DFT results

With PBEsol on HSE06 geometries, we obtain for N on O's site next to interstitial F in bixbyite In2O3 in Ia-3 (charge -1, spin 1/2, about C1 symmetry, nucleus: In with 5 O at 2.11 to 2.24 Å and 1 N at 2.19 Å, 2.19 Å from the atom with the most spin) (remark: a lower, rearranged state exists) a quadrupolar coupling constant CQ of ¹¹⁵In of 200 MHz and a N↑ − N↓ in the atom's Voronoi cell of -0.003 electrons.